Computed values

| Formula | Space group | Case | Functional | Remark | Result |
|---|---|---|---|---|---|
| AlInPAs | R3m, No. 160 | neutral Al antisite on the P site (AlP) (next to 1 Al and 3 In), 32-atom supercell | r2SCAN | doubtful | total spin magnetic moment of the cell 0.225 μB; highest spin magnetic moment among all atomic sites 0.019 μB |
| beta-Ga$_{2}$Se$_{3}$ | Cc, No. 9 | Ti-on-Ga substitution (TiGa) (site 2 of 2), on 1 of 12 sublattice sites | LDA | - | total spin magnetic moment of the cell 1 μB; highest spin magnetic moment among all atomic sites 0.831 μB |
| CoRhRu | P3m1, No. 156 | neutral Ru antisite on the Co site (RuCo), 27-atom supercell | HSE06 | doubtful | total spin magnetic moment of the cell 24.77 μB |
| cubic perovskite SrSiO$_{3}$ | - | In-on-Sr substitution (InSr), on 1 of 8 sublattice sites | optB86b-vdW | - | total spin magnetic moment of the cell 0.998 μB; highest spin magnetic moment among all atomic sites 0.516 μB |
| Ba3Au2Zn2As4 | P-3m1 | neutral As vacancy (3-fold site), 33-atom cell | PBEsol0 | - | total spin magnetic moment of the cell 1 μB; highest spin magnetic moment among all atomic sites 0.068 μB |
| Zn$_{7}$CdS$_{7}$Se | P3m1, No. 156 | Sb-on-Se substitution (SbSe), on 1 of 4 sublattice sites | r2SCAN | doubtful: the moment doesn't fit the electron count, so bands are partly filled on this k-mesh | total spin magnetic moment of the cell 0.778 μB; highest spin magnetic moment among all atomic sites 0.215 μB |
| Al$_{2}$Ga$_{3}$InN$_{6}$ | P31m, No. 157 | C-on-N substitution (CN) (next to 1 Al and 3 Ga), on 1 of 18 sublattice sites | LDA | doubtful: the moment doesn't fit the electron count, so bands are partly filled on this k-mesh | total spin magnetic moment of the cell 0.857 μB; highest spin magnetic moment among all atomic sites 0.119 μB |
| Al$_{6}$Cu$_{3}$Ni$_{2}$Co | Cmmm, No. 65 | Au-on-Ni substitution (AuNi), on 1 of 4 sublattice sites | PBEsol | doubtful | total spin magnetic moment of the cell 0.638 μB; highest spin magnetic moment among all atomic sites 0.293 μB |
| CsCl-type AlPd | - | Co-on-Al substitution (CoAl), on 1 of 16 sublattice sites | HSEsol | doubtful | total spin magnetic moment of the cell 2.057 μB |
| Sc$_{2}$CF$_{2}$ | - | neutral F vacancy (VF) in a sheet, 35-atom supercell | LDA | doubtful | total spin magnetic moment of the cell 0.002 μB; highest spin magnetic moment among all atomic sites 0.000 μB |
| InAl5Sb6 | Pm | Ti substituting for Al (site 3 of 5), 1 in 10 | PBEsol+SOC | - | total spin magnetic moment of the cell 1.002 μB; highest spin magnetic moment among all atomic sites 0.823 μB; maximum absolute local orbital moment 0.031 μB |
| Ga$_{8}$TeSe$_{5}$S$_{2}$ | P1, No. 1 | P-on-S substitution (PS) (site 1 of 2), on 1 of 4 sublattice sites | HSE06+D3(BJ) | doubtful | total spin magnetic moment of the cell 0.500 μB; highest spin magnetic moment among all atomic sites 0.141 μB |
| CrLiK$_{2}$F$_{6}$ | Fm$\bar{3}$m, No. 225 | Na-on-K substitution (NaK), on 1 of 8 sublattice sites | PBEsol | - | total spin magnetic moment of the cell 12 μB; highest spin magnetic moment among all atomic sites 2.779 μB |
| MnLiCs$_{2}$H$_{6}$ | P$\bar{3}$m1, No. 164 | O-on-H substitution (OH), 5.56% O doping | PBEsol | - | total spin magnetic moment of the cell 7 μB; highest spin magnetic moment among all atomic sites 2.463 μB |
| ZnLi$_{2}$GeS$_{4}$ | Pc, No. 7 | Bi-on-Ge substitution (BiGe), on 1 of 4 sublattice sites | r²SCAN+D3(BJ)-ATM | - | total spin magnetic moment of the cell 1 μB; highest spin magnetic moment among all atomic sites 0.174 μB |
| LiLa2FeO6 | R-3 | Ca substituting for La, 1 in 8 | optB88-vdW+U | not the ground state | total spin magnetic moment of the cell 12.92 μB; highest spin magnetic moment among all atomic sites 2.780 μB |
| chalcopyrite SnCdP$_{2}$ | I$\bar{4}$2d, No. 122 | Co-on-Sn substitution (CoSn), on 1 of 8 sublattice sites | r2SCAN | - | total spin magnetic moment of the cell 1 μB; highest spin magnetic moment among all atomic sites 1.143 μB |
| PbNiK$_{2}$N$_{6}$O$_{12}$ | Fm$\bar{3}$, No. 202 | Se-on-N substitution (SeN), on 1 of 12 sublattice sites | PBEsol | - | total spin magnetic moment of the cell 3 μB; highest spin magnetic moment among all atomic sites 1.351 μB |
| VHf$_{2}$Te$_{6}$ | P$\bar{1}$, No. 2 | Fe-on-vanadium substitution (Fe$_{V}$), on 1 of 4 sublattice sites | HISS | - | total spin magnetic moment of the cell 7.579 μB; highest spin magnetic moment among all atomic sites 3.175 μB |
| InN | F$\bar{4}$3m, No. 216 | Ag-on-In substitution (AgIn), on 1 of 16 sublattice sites | PBEsol | - | total spin magnetic moment of the cell 2.046 μB; highest spin magnetic moment among all atomic sites 0.376 μB |
| LaAlGeO5 | C2/c | neutral lanthanum vacancy, 32-atom cell | PBEsol+SOC | - | total spin magnetic moment of the cell 2.998 μB; highest spin magnetic moment among all atomic sites 0.602 μB; maximum absolute local orbital moment 0.002 μB |
| stannite SnZnCu$_{2}$S$_{4}$ | - | Co-on-Cu substitution (CoCu), on 1 of 8 sublattice sites | LDA | doubtful: the moment doesn't fit the electron count, so bands are partly filled on this k-mesh | total spin magnetic moment of the cell 2.134 μB; highest spin magnetic moment among all atomic sites 1.860 μB |
| TiBaO$_{3}$ | Amm2, No. 38 | Ir-on-Ti substitution (IrTi), on 1 of 6 sublattice sites | PBEsol | - | total spin magnetic moment of the cell 1 μB; highest spin magnetic moment among all atomic sites 0.446 μB |
| tetragonal TiSrO$_{3}$ | - | Ba-on-Ti substitution (BaTi), on 1 of 8 sublattice sites | r2SCAN | - | total spin magnetic moment of the cell 2 μB; highest spin magnetic moment among all atomic sites 0.299 μB |
| GaAlS3 | R32 | Sb substituting for S (site 1 of 2), 1 in 24 | r2SCAN | - | total spin magnetic moment of the cell 1 μB; highest spin magnetic moment among all atomic sites 0.249 μB |
| Sr$_{2}$TeBr$_{2}$ | P$\bar{3}$m1, No. 164 | neutral Br vacancy (VBr), 30-atom supercell | r²SCAN+D3(BJ) | - | total spin magnetic moment of the cell 1 μB; highest spin magnetic moment among all atomic sites 0.038 μB |
| 6H-Ta$_{2}$SrBa$_{3}$O$_{9}$ | - | neutral Ba vacancy (VBa) (6-fold site), 30-atom supercell | PBEsol+SOC | doubtful | total spin magnetic moment of the cell 1.988 μB |
| MgCa$_{2}$Li$_{4}$Si$_{2}$N$_{6}$ | C2/m, No. 12 | In-on-Si substitution (InSi), on 1 of 4 sublattice sites | vdW-DF-cx | doubtful: the moment doesn't fit the electron count, so bands are partly filled on this k-mesh | total spin magnetic moment of the cell 0.658 μB; highest spin magnetic moment among all atomic sites 0.113 μB |
| tetragonal MoSrO$_{4}$ | - | vanadium-on-Sr substitution, on 1 of 8 sublattice sites | r2SCAN | - | total spin magnetic moment of the cell 3 μB |
| zinc-blende GaN | F$\bar{4}$3m, No. 216 | Ni-on-Ga substitution (NiGa), on 1 of 16 sublattice sites | r²SCAN+rVV10 | - | total spin magnetic moment of the cell 3 μB; highest spin magnetic moment among all atomic sites 1.749 μB |
| CsLiHgTe2 | I-4m2 | Sb substituting for Hg, 1 in 5 | r²SCAN+D3(BJ) | - | total spin magnetic moment of the cell 1 μB; highest spin magnetic moment among all atomic sites 0.171 μB |
| cubic AlN | F$\bar{4}$3m, No. 216 | Zr-on-Al substitution (ZrAl), on 1 of 27 sublattice sites | PBEsol | doubtful | total spin magnetic moment of the cell 0.333 μB; highest spin magnetic moment among all atomic sites 0.020 μB |